NbMoB4 (niobium molybdenum boride) (P6/mmm, No. 191) by DFT (PBEsol) => density of states within about 0.4 eV of the Fermi energy 0.384 states/eV per atom
hcp gold by DFT (PBE) (remark: doubtful) => density of states within about 0.4 eV of the Fermi energy 0.281 states/eV per atom